Relaxed structures from a DFT study of Pt on Si's site next to interstitial H in Si (Fd-3m)

They can include metastable forms and reference structures, such as a clean host or a free molecule. Learned potentials proposed many of the starting structures, and made any amorphous part.

A periodic cell (HPtSi255, charge +1), relaxed in HSE06:
257
Lattice="-10.8781 10.8781 10.8781 10.8781 -10.8781 10.8781 10.8781 10.8781 -10.8781" pbc="T T T"
Si 9.559 9.535 -9.498
Si 8.166 10.878 -8.159
Si 10.905 8.173 -8.111
Si 9.547 6.798 -6.761
Si 14.927 6.797 -6.772
Si 6.807 9.518 -6.799
Si 10.904 10.831 -5.453
Si 16.307 5.435 -5.426
Si 13.495 8.094 -5.376
Si 8.157 8.153 -5.434
Si 5.445 10.878 -5.441
Si 6.798 6.794 -4.075
Si 9.547 9.48 -4.079
Si 6.815 12.232 -4.089
Si 4.084 14.951 -4.083
Si 12.228 6.721 -4.002
Si 8.159 5.436 -2.717
Si 13.608 5.391 -2.672
Si 10.883 8.134 -2.691
Si 5.442 8.164 -2.724
Si 8.178 10.878 -2.73
Si 5.448 13.594 -2.725
Si 9.512 1.352 -1.353
Si 14.959 1.354 -1.354
Si 6.796 4.079 -1.36
Si 4.079 6.809 -1.367
Si 6.811 9.516 -1.368
Si 4.084 12.236 -1.367
Si 1.363 14.964 -1.352
Si 4.079 17.669 -1.368
Si 12.233 4.05 -1.33
Si 9.511 6.787 -1.341
Si 14.958 6.788 -1.345
Si 12.237 9.512 -1.347
Si 2.749 2.826 -0.107
Si 5.421 0.016 0
Si 10.874 -0.005 0.005
Si 16.322 -0.003 0.004
Si 8.153 2.719 0
Si 13.6 2.701 0.018
Si 10.877 5.429 0.012
Si 5.448 5.456 -0.007
Si 2.719 8.165 -0.006
Si 8.161 8.162 0.006
Si 13.599 8.153 0.01
Si 5.446 10.879 -0.007
Si 2.721 13.594 -0.003
Si -0.003 16.328 0.014
Si 5.434 16.315 0
Si 2.707 19.033 -0.021
Si 1.372 1.51 1.209
Si 4.081 4.105 1.346
Si 9.51 -1.363 1.361
Si 14.96 -1.361 1.362
Si 6.792 1.358 1.362
Si 12.234 1.35 1.369
Si 17.683 1.36 1.359
Si 9.512 4.072 1.367
Si 14.959 4.073 1.365
Si 1.358 6.808 1.355
Si 6.799 6.806 1.362
Si 12.237 6.793 1.366
Si 4.082 9.519 1.354
Si 9.52 9.52 1.364
Si 1.36 12.234 1.354
Si 6.801 12.236 1.358
Si 4.08 14.95 1.358
Si -1.353 14.956 1.364
Si 1.388 17.686 1.384
Si 2.705 0.173 2.546
Si 5.405 -2.718 2.743
Si 16.323 -2.718 2.72
Si 8.15 -0.003 2.722
Si 13.599 -0.002 2.721
Si 0.013 2.74 2.698
Si 5.421 2.719 2.703
Si 10.874 2.714 2.724
Si 16.322 2.715 2.722
Si -2.717 5.445 2.719
Si 8.149 5.434 2.719
Si 13.598 5.433 2.723
Si 2.72 5.453 2.715
Si -0.001 8.162 2.718
Si 5.438 8.163 2.72
Si 10.876 8.154 2.721
Si -2.72 10.877 2.719
Si 2.72 10.877 2.716
Si 8.158 10.878 2.72
Si 0.004 13.59 2.719
Si 5.438 13.593 2.719
Si -2.699 16.327 2.719
Si 2.726 16.303 2.733
H 0.982 -0.197 2.921
Pt 1.523 -1.312 4.031
Si 9.509 -4.076 4.075
Si 14.959 -4.075 4.075
Si 6.785 -1.36 4.079
Si 12.234 -1.354 4.073
Si -1.319 1.339 4.062
Si 4.052 1.368 4.099
Si 9.51 1.358 4.082
Si 14.96 1.358 4.08
Si -4.066 4.071 4.074
Si 1.357 4.096 4.072
Si 6.784 4.075 4.082
Si 12.236 4.075 4.08
Si -1.36 6.804 4.08
Si 4.079 6.805 4.082
Si 9.513 6.793 4.08
Si 14.962 6.792 4.078
Si -4.08 9.518 4.078
Si 1.36 9.519 4.08
Si 6.798 9.519 4.079
Si -1.358 12.233 4.077
Si 4.079 12.233 4.079
Si 1.359 14.944 4.085
Si -4.067 14.966 4.081
Si 6.788 14.96 4.078
Si 10.874 -5.433 5.432
Si 8.148 -2.719 5.439
Si 13.6 -2.705 5.424
Si 5.405 -0.023 5.437
Si 10.873 0.002 5.44
Si -2.696 2.71 5.433
Si 2.707 2.741 5.442
Si 8.144 2.713 5.439
Si 13.598 2.716 5.438
Si -5.431 5.431 5.438
Si 0.001 5.448 5.44
Si 5.435 5.443 5.441
Si 10.873 5.433 5.437
Si -2.721 8.16 5.44
Si 2.72 8.162 5.444
Si 8.157 8.157 5.437
Si 13.598 8.153 5.435
Si -0.002 10.876 5.443
Si 5.439 10.876 5.44
Si -2.718 13.591 5.435
Si 2.721 13.588 5.444
Si 8.152 13.601 5.436
Si 0.005 16.288 5.463
Si 6.795 -4.082 6.801
Si 12.232 -4.053 6.772
Si 4.049 -1.387 6.8
Si 9.509 -1.356 6.796
Si 14.959 -1.356 6.794
Si 1.388 1.335 6.789
Si 6.775 1.352 6.791
Si 12.236 1.364 6.801
Si -1.352 4.078 6.794
Si 4.079 4.087 6.806
Si 9.511 4.076 6.798
Si -4.077 6.795 6.797
Si 1.359 6.804 6.804
Si 6.801 6.8 6.802
Si 12.237 6.793 6.793
Si -1.365 9.517 6.804
Si 4.084 9.519 6.806
Si 9.518 9.518 6.793
Si -4.079 12.235 6.791
Si 1.359 12.231 6.804
Si 6.798 12.237 6.796
Si -1.367 14.939 6.81
Si 4.08 14.942 6.809
Si 13.602 -5.398 8.117
Si -0.003 2.705 8.147
Si 10.879 8.157 8.149
Si -5.43 13.604 8.142
Si 8.158 -5.439 8.158
Si 5.429 -2.733 8.162
Si 10.874 -2.713 8.152
Si 2.726 -0.014 8.172
Si 8.145 0 8.152
Si 13.598 0.002 8.155
Si 5.434 2.719 8.16
Si 10.872 2.725 8.163
Si -2.719 5.436 8.158
Si 2.719 5.444 8.163
Si 8.159 5.439 8.161
Si 13.597 5.434 8.153
Si -5.443 8.156 8.155
Si -0.005 8.16 8.164
Si 5.447 8.159 8.166
Si -2.729 10.879 8.163
Si 2.72 10.874 8.164
Si 8.161 10.879 8.152
Si -0.002 13.585 8.169
Si 5.443 13.588 8.164
Si 6.798 -6.799 9.518
Si 12.226 -6.735 9.455
Si 9.513 -4.071 9.513
Si 6.788 -1.358 9.515
Si 12.235 -1.356 9.512
Si -1.353 1.355 9.519
Si 4.08 1.361 9.525
Si 9.511 1.36 9.514
Si -4.078 4.078 9.517
Si 1.363 4.071 9.511
Si 6.8 4.08 9.519
Si -1.367 6.799 9.521
Si 4.084 6.802 9.525
Si 9.526 6.803 9.52
Si -4.095 9.515 9.523
Si 1.358 9.517 9.523
Si 6.813 9.524 9.526
Si -6.797 12.251 9.492
Si 10.891 -10.857 10.857
Si 8.16 -8.156 10.876
Si 5.443 -5.445 10.887
Si 10.877 -5.424 10.869
Si 8.152 -2.717 10.874
Si 0.004 0 10.885
Si 5.438 0 10.882
Si 10.874 0 10.872
Si -2.72 2.719 10.876
Si 2.721 2.723 10.881
Si 8.158 2.721 10.878
Si -0.006 5.434 10.873
Si 5.449 5.444 10.882
Si -2.734 8.159 10.884
Si 2.72 8.159 10.881
Si 8.183 8.164 10.887
Si 9.515 -6.786 12.229
Si 6.798 -4.077 12.239
Si 4.079 -1.359 12.242
Si 9.515 -1.358 12.234
Si 1.36 1.365 12.242
Si 6.801 1.362 12.239
Si -1.367 4.083 12.237
Si 4.084 4.086 12.239
Si -4.103 6.806 12.245
Si 1.358 6.796 12.234
Si 6.816 6.808 12.243
Si -6.826 9.498 12.229
Si 5.439 -2.72 13.599
Si 2.72 0.003 13.598
Si -0.004 2.725 13.597
Si 5.446 2.727 13.596
Si -2.733 5.445 13.597
Si 2.72 5.442 13.596
Si -0.005 8.157 13.595
Si 1.36 -1.361 14.956
Si -1.363 1.363 14.955
Si 4.082 1.365 14.956
Si 1.357 4.085 14.954
Si -0.001 0.001 16.313
Si 5.438 -0.001 16.313
Si 2.719 2.725 16.31
Si 5.442 5.443 16.311
Si 4.079 -1.363 17.67
Si 1.358 1.364 17.667
Si -1.365 4.084 17.668
Si 4.079 4.086 17.667
Si 2.72 0.004 19.022
Si -0.001 2.728 19.022
Si 1.357 -1.353 20.379
Si -1.363 1.369 20.384

A periodic cell (HPtSi255, net moment 1 μB), relaxed in HSE06:
257
Lattice="-10.8781 10.8781 10.8781 10.8781 -10.8781 10.8781 10.8781 10.8781 -10.8781" pbc="T T T"
Si 10.874 8.162 -8.161
Si 9.515 6.804 -6.8
Si 6.797 9.528 -6.796
Si 10.875 5.446 -5.439
Si 16.311 5.443 -5.438
Si 8.157 8.166 -5.44
Si 4.077 4.081 -4.073
Si 9.516 4.086 -4.079
Si 14.953 4.085 -4.078
Si 6.8 6.807 -4.076
Si 12.235 6.807 -4.08
Si 9.516 9.523 -4.078
Si 6.798 12.244 -4.079
Si 4.079 14.964 -4.079
Si 4.12 9.542 -4.044
Si 5.441 2.721 -2.717
Si 10.876 2.727 -2.72
Si 16.318 2.727 -2.722
Si 2.727 5.403 -2.674
Si 8.158 5.444 -2.717
Si 13.594 5.449 -2.722
Si 5.459 8.158 -2.694
Si 10.877 8.165 -2.718
Si 2.728 10.882 -2.707
Si 8.157 10.882 -2.719
Si 5.438 13.603 -2.719
Si 4.075 1.364 -1.358
Si 9.518 1.366 -1.359
Si 14.96 1.371 -1.363
Si 6.798 4.085 -1.358
Si 12.237 4.092 -1.366
Si 9.518 6.805 -1.358
Si 1.361 9.521 -1.356
Si 4.081 12.247 -1.352
Si 4.071 17.681 -1.362
Si 1.354 4.06 -1.332
Si 4.082 6.799 -1.348
Si 6.811 9.525 -1.342
Si 5.434 0.004 0
Si 10.887 0.017 0.001
Si 16.312 0.012 0.005
Si 2.719 2.709 0.018
Si 8.158 2.725 0.001
Si 13.601 2.738 -0.013
Si -0.002 5.443 0.006
Si 5.442 5.442 0.009
Si 10.878 5.445 0
Si 2.72 8.162 0.005
Si 8.166 8.162 0.012
Si 0 10.881 0.001
Si 5.439 10.882 0.005
Si 2.716 13.602 0.003
Si 5.43 16.32 -0.004
Si 12.265 1.375 1.35
Si 4.075 -1.356 1.36
Si 20.393 -1.355 1.359
Si 14.935 -1.317 1.381
Si 1.356 1.355 1.371
Si 6.792 1.369 1.358
Si 17.679 1.37 1.357
Si -1.361 4.085 1.364
Si 4.077 4.084 1.365
Si 9.518 4.085 1.36
Si 14.962 4.089 1.355
Si 1.359 6.804 1.364
Si 6.801 6.802 1.367
Si 12.238 6.804 1.361
Si -1.362 9.526 1.362
Si 4.078 9.522 1.364
Si 9.523 9.525 1.367
Si 1.355 12.243 1.362
Si 6.797 12.242 1.364
Si 4.073 14.962 1.362
Si 1.356 17.677 1.356
Si 5.434 -2.716 2.718
Si 16.3 -2.692 2.72
Si 2.717 0 2.727
Si 8.148 0.003 2.711
Si 19.034 0.007 2.719
Si -0.002 2.724 2.723
Si 5.436 2.724 2.723
Si 10.892 2.725 2.703
Si 16.329 2.738 2.716
Si -2.717 5.449 2.722
Si 2.718 5.444 2.724
Si 8.161 5.441 2.724
Si 13.599 5.444 2.717
Si -0.002 8.164 2.722
Si 5.439 8.163 2.724
Si 10.879 8.162 2.723
Si 2.711 10.877 2.722
Si 8.158 10.883 2.723
Si -0.005 13.604 2.721
Si 5.42 13.587 2.72
Si 2.715 16.322 2.721
Si 13.543 0.013 2.774
Si 9.554 1.336 4.05
Si 4.075 -4.074 4.08
Si 14.933 -4.04 4.083
Pt 12.239 -1.489 4.075
Si 1.356 -1.358 4.083
Si 6.795 -1.358 4.078
Si -1.362 1.365 4.081
Si 4.077 1.364 4.083
Si 14.966 1.375 4.052
Si -4.074 4.091 4.08
Si 1.358 4.084 4.083
Si 6.811 4.07 4.08
Si 12.24 4.083 4.077
Si -1.359 6.807 4.082
Si 4.083 6.798 4.083
Si 9.518 6.803 4.083
Si -4.081 9.525 4.08
Si 1.356 9.52 4.083
Si 6.798 9.523 4.083
Si -1.366 12.247 4.081
Si 4.067 12.233 4.083
Si 6.77 14.937 4.085
Si 1.356 14.963 4.081
H 11.391 -2.573 4.92
Si 10.881 -5.419 5.435
Si 16.3 -5.417 5.449
Si 2.717 -2.713 5.441
Si 8.154 -2.725 5.43
Si -0.003 0.007 5.442
Si 5.438 0.003 5.438
Si 10.914 -0.046 5.409
Si 16.315 0.018 5.43
Si -2.72 2.727 5.441
Si 2.718 2.726 5.443
Si 8.181 2.699 5.434
Si 13.614 2.725 5.425
Si -5.439 5.445 5.439
Si 0 5.446 5.442
Si 5.446 5.435 5.443
Si 10.88 5.442 5.437
Si -2.721 8.165 5.44
Si 2.722 8.161 5.442
Si 8.157 8.163 5.442
Si -0.004 10.885 5.441
Si 5.438 10.883 5.442
Si -2.728 13.61 5.441
Si 2.715 13.602 5.441
Si 13.618 -2.721 5.562
Si 9.522 -6.784 6.795
Si 6.796 -4.075 6.799
Si 4.077 -1.353 6.801
Si 9.536 -1.371 6.782
Si 12.268 1.339 6.767
Si 1.358 1.368 6.804
Si 6.807 1.356 6.795
Si -1.36 4.086 6.8
Si 4.08 4.084 6.804
Si 9.525 4.074 6.792
Si -4.082 6.805 6.799
Si 1.36 6.804 6.802
Si 6.799 6.801 6.803
Si 12.234 6.803 6.799
Si -1.361 9.523 6.8
Si 4.08 9.523 6.802
Si 9.516 9.524 6.801
Si -4.08 12.242 6.8
Si 1.358 12.243 6.801
Si 6.8 12.244 6.8
Si 12.264 -4.115 6.852
Si 10.882 2.701 8.137
Si 10.876 -8.152 8.158
Si 8.158 -5.432 8.158
Si 5.436 -2.714 8.158
Si 10.886 -2.726 8.164
Si 2.718 0.008 8.162
Si 8.166 -0.005 8.151
Si -0.002 2.731 8.166
Si 5.444 2.722 8.157
Si -2.722 5.444 8.158
Si 2.719 5.448 8.166
Si 8.16 5.436 8.156
Si 13.593 5.442 8.156
Si -5.452 8.162 8.15
Si 0.001 8.166 8.16
Si 5.436 8.162 8.164
Si 10.874 8.163 8.16
Si -2.72 10.883 8.16
Si 2.72 10.885 8.16
Si 8.154 10.882 8.162
Si 9.517 -9.512 9.517
Si 6.799 -6.792 9.517
Si 4.077 -4.072 9.518
Si 9.517 -4.075 9.522
Si 1.359 -1.353 9.52
Si 6.801 -1.359 9.516
Si -1.361 1.363 9.518
Si 4.08 1.369 9.52
Si 9.522 1.356 9.511
Si -4.082 4.085 9.519
Si 1.357 4.094 9.529
Si 6.797 4.085 9.52
Si 12.236 4.071 9.507
Si -1.364 6.807 9.516
Si 4.071 6.812 9.53
Si 9.514 6.801 9.518
Si -4.097 9.525 9.505
Si 1.357 9.527 9.52
Si 6.793 9.525 9.524
Si 10.875 -10.873 10.879
Si 8.161 -8.151 10.877
Si 5.441 -5.429 10.876
Si 2.718 -2.713 10.879
Si 8.158 -2.714 10.881
Si 0 0.006 10.88
Si 5.44 0.007 10.876
Si -2.722 2.721 10.876
Si 2.719 2.732 10.883
Si 8.16 2.722 10.873
Si 5.435 5.449 10.881
Si 10.874 5.436 10.871
Si -0.01 5.458 10.892
Si -8.163 8.163 10.878
Si -2.745 8.158 10.857
Si 2.719 8.185 10.894
Si 8.152 8.162 10.88
Si 6.799 -4.072 12.24
Si 4.08 -1.354 12.237
Si 1.36 1.367 12.238
Si 6.797 1.369 12.237
Si -1.367 4.08 12.239
Si 4.072 4.098 12.245
Si 9.512 4.084 12.237
Si -4.091 6.799 12.234
Si 6.786 6.813 12.245
Si -1.394 9.54 12.196
Si 1.356 6.835 12.258
Si 5.438 -2.713 13.598
Si 2.719 0.007 13.597
Si 8.155 0.008 13.599
Si -0.001 2.726 13.598
Si 5.434 2.732 13.598
Si -2.766 5.402 13.59
Si 8.15 5.448 13.597
Si 2.707 5.46 13.609
Si -0.122 8.152 13.572
Si -1.413 6.762 14.929
Si 4.078 -4.074 14.957
Si 1.359 -1.353 14.958
Si -1.36 1.366 14.959
Si 4.078 1.367 14.957
Si 1.355 4.087 14.962
Si 6.786 4.096 14.96
Si 2.715 -2.716 16.316
Si -0.002 0.006 16.319
Si 5.437 0.006 16.317
Si -2.719 2.726 16.319
Si 2.718 2.726 16.318
Si 4.071 -1.353 17.672
Si 1.358 1.366 17.677
Si 2.716 0.005 19.037
Si 1.356 -1.355 20.397

A periodic cell (HPtSi255, charge -1), relaxed in HSE06:
257
Lattice="-10.8781 10.8781 10.8781 10.8781 -10.8781 10.8781 10.8781 10.8781 -10.8781" pbc="T T T"
Si 9.515 9.523 -9.509
Si 10.885 8.166 -8.155
Si 9.529 6.81 -6.796
Si 8.153 8.158 -5.44
Si 13.602 8.151 -5.44
Si 10.87 10.884 -5.441
Si 8.134 13.62 -5.442
Si 6.79 6.794 -4.083
Si 12.237 6.794 -4.082
Si 9.514 9.518 -4.082
Si 6.792 12.242 -4.082
Si 8.154 5.435 -2.726
Si 13.601 5.436 -2.724
Si 5.436 8.159 -2.723
Si 10.876 8.157 -2.725
Si 2.719 10.878 -2.718
Si 8.154 10.881 -2.726
Si 5.435 13.603 -2.722
Si 2.716 16.291 -2.681
Si 14.957 1.364 -1.357
Si 1.36 4.082 -1.35
Si 6.794 4.075 -1.365
Si 12.234 4.082 -1.364
Si 17.673 4.08 -1.357
Si 4.078 6.793 -1.365
Si 9.513 6.794 -1.37
Si 1.359 9.515 -1.36
Si 6.798 9.515 -1.366
Si 4.082 12.237 -1.357
Si 9.52 12.234 -1.366
Si 6.799 14.955 -1.357
Si 4.08 1.361 -1.345
Si 1.36 14.937 -1.333
Si 1.356 20.392 -1.346
Si -0.002 0 0.009
Si 5.442 0.001 0.011
Si 10.874 0.002 -0.003
Si 16.306 0.003 0.012
Si 2.72 2.723 0.01
Si 8.158 2.721 -0.001
Si 13.596 2.729 0.001
Si 19.033 2.72 0.003
Si -0.004 5.441 0.005
Si 5.44 5.438 -0.001
Si 10.877 5.445 -0.006
Si 16.308 5.444 0
Si 2.721 8.155 -0.002
Si 8.161 8.159 -0.01
Si 13.59 8.16 -0.003
Si 5.447 10.876 0.001
Si 10.876 10.873 -0.007
Si 2.722 13.582 0.017
Si 8.162 13.59 -0.001
Si 0.001 16.307 0.018
Si 5.44 16.312 0.007
Si 4.082 -1.362 1.367
Si 9.523 -1.361 1.365
Si 14.948 -1.36 1.365
Si 1.356 1.363 1.366
Si 6.802 1.362 1.364
Si 12.234 1.365 1.357
Si 17.668 1.368 1.366
Si 4.08 4.083 1.364
Si 9.516 4.086 1.354
Si 14.941 4.1 1.369
Si 1.357 6.802 1.362
Si 6.805 6.797 1.354
Si 12.199 6.829 1.361
Si 4.084 9.515 1.357
Si 9.542 9.482 1.355
Si 1.358 12.226 1.369
Si 6.816 12.224 1.367
Si 4.087 14.948 1.368
Si -1.359 14.951 1.369
Si 1.363 17.674 1.369
Si 16.307 -2.721 2.726
Si 2.722 0.003 2.722
Si 8.162 0.001 2.722
Si 13.592 0.004 2.719
Si 19.028 0.005 2.724
Si -0.008 2.726 2.722
Si 5.441 2.723 2.723
Si 10.877 2.729 2.717
Si 16.304 2.735 2.721
Si 2.719 5.443 2.721
Si 8.166 5.446 2.724
Si 13.568 5.472 2.715
Si -0.006 8.161 2.72
Si 5.448 8.158 2.716
Si 2.723 10.871 2.721
Si 8.188 10.85 2.711
Si -0.003 13.588 2.727
Si 5.453 13.585 2.722
Si -2.703 16.334 2.722
Si 2.724 16.309 2.725
Si 10.943 8.237 2.779
Si 9.543 6.824 4.044
Si 1.364 -1.355 4.083
Si 6.803 -1.363 4.08
Si 12.24 -1.361 4.078
Si 17.67 -1.359 4.081
Si -1.375 1.373 4.082
Si 4.081 1.362 4.08
Si 9.523 1.364 4.077
Si 14.951 1.367 4.079
Si 1.356 4.084 4.079
Si 6.803 4.084 4.075
Si 12.23 4.093 4.081
Si -1.371 6.804 4.078
Si 4.083 6.804 4.077
Si 14.848 6.889 4.095
Si 1.357 9.52 4.078
Si 6.813 9.511 4.08
Si 9.608 12.13 4.087
Si -1.368 12.23 4.081
Si 4.085 12.232 4.08
Si -4.054 14.984 4.078
Si 1.36 14.951 4.082
Si 8.163 -2.726 5.437
Si 13.593 -2.724 5.441
Si 5.44 -0.003 5.437
Si 10.885 0.002 5.434
Si 16.309 0.004 5.438
Si 2.716 2.722 5.436
Si 8.159 2.721 5.436
Si 13.591 2.729 5.436
Si -0.007 5.445 5.435
Si 5.44 5.44 5.435
Si 10.86 5.448 5.438
Si 16.257 5.496 5.434
Si 8.167 8.14 5.437
Si -2.735 8.163 5.436
Si 2.721 8.167 5.433
Si -0.005 10.874 5.441
Si 5.449 10.872 5.436
Si 8.216 13.537 5.431
Si -2.73 13.59 5.439
Si 2.723 13.591 5.439
Si -0.002 16.312 5.439
Si 10.938 10.733 5.528
Si 13.457 8.201 5.565
Si 6.803 -4.086 6.797
Si 12.234 -4.088 6.8
Si 4.081 -1.363 6.795
Si 9.53 -1.363 6.787
Si 14.953 -1.361 6.797
Si 1.357 1.362 6.795
Si 6.803 1.359 6.79
Si 12.241 1.363 6.798
Si -1.367 4.084 6.796
Si 4.078 4.084 6.79
Si 9.516 4.08 6.798
Si 14.947 4.089 6.801
Si -4.095 6.807 6.801
Si 1.356 6.813 6.785
Si 6.799 6.797 6.798
Si -6.811 9.499 6.827
Si -1.369 9.516 6.799
Si 4.082 9.522 6.798
Si 9.49 9.483 6.848
Si -4.107 12.223 6.784
Si 1.358 12.235 6.798
Si 6.812 12.227 6.798
Si -1.366 14.949 6.795
Si 4.084 14.951 6.797
Si 12.205 6.751 6.866
Si 8.176 0 8.139
Si 5.442 2.723 8.145
Si 2.719 5.461 8.135
Si 10.887 -8.16 8.17
Si 8.161 -5.45 8.154
Si 13.598 -5.45 8.153
Si 5.442 -2.723 8.154
Si 10.876 -2.725 8.159
Si 2.719 0 8.151
Si -0.004 2.724 8.152
Si 10.881 2.721 8.158
Si -2.729 5.441 8.155
Si 8.156 5.438 8.162
Si 10.857 8.135 8.205
Si -5.431 8.163 8.182
Si -0.006 8.158 8.159
Si 5.441 8.163 8.157
Si -8.154 10.878 8.182
Si -2.732 10.88 8.153
Si 2.72 10.879 8.16
Si 8.145 10.872 8.184
Si -5.446 13.591 8.157
Si -0.001 13.596 8.157
Si 5.447 13.593 8.155
Si 9.518 -9.519 9.525
Si 4.073 -4.075 9.515
Si 9.512 -4.083 9.521
Si 1.359 -1.359 9.509
Si 6.82 -1.357 9.49
Si 4.085 1.367 9.499
Si 9.524 1.359 9.512
Si 1.361 4.108 9.485
Si 6.797 4.079 9.516
Si -6.798 6.796 9.529
Si -1.364 6.794 9.521
Si 4.079 6.806 9.511
Si -4.071 9.52 9.534
Si 1.356 9.519 9.517
Si 6.786 9.519 9.537
Si -1.367 12.237 9.512
Si 9.503 6.784 9.552
Si 5.469 0.008 10.836
Si 2.727 2.759 10.827
Si 8.146 -2.721 10.879
Si 10.876 -0.004 10.878
Si 8.166 2.72 10.872
Si -0.002 5.43 10.878
Si 5.439 5.448 10.871
Si -8.158 8.156 10.888
Si -2.714 8.156 10.888
Si 2.715 8.158 10.877
Si 8.148 8.16 10.896
Si 9.507 -6.792 12.243
Si 6.769 -4.065 12.249
Si 9.51 -1.361 12.236
Si 4.102 -1.333 12.174
Si 1.379 1.398 12.159
Si 6.805 1.367 12.225
Si -1.349 4.055 12.247
Si 4.086 4.087 12.224
Si -4.073 6.789 12.244
Si 1.358 6.793 12.236
Si 6.792 6.801 12.247
Si 2.773 0.081 13.46
Si 8.14 -5.427 13.597
Si 5.394 -2.694 13.598
Si 8.147 -0.002 13.594
Si 0.023 2.682 13.593
Si 5.484 2.766 13.584
Si -2.709 5.423 13.598
Si 2.717 5.43 13.594
Si -5.434 8.152 13.601
Si 0.003 8.154 13.599
Pt 1.505 -1.248 14.94
Si 4.107 1.391 14.87
Si 6.76 -6.762 14.963
Si 6.779 -1.355 14.956
Si -4.043 4.042 14.963
Si 1.363 4.061 14.954
Si -6.786 6.784 14.961
Si -1.355 6.789 14.957
Si 4.071 6.792 14.959
H 2.503 -0.293 15.766
Si 5.393 -0.002 16.294
Si 2.721 2.679 16.293
Si -5.417 5.415 16.315
Si 0.005 5.425 16.314
Si 5.432 5.431 16.317
Si 1.352 1.336 17.691
Si -1.35 4.062 17.676
Si 4.065 4.055 17.663
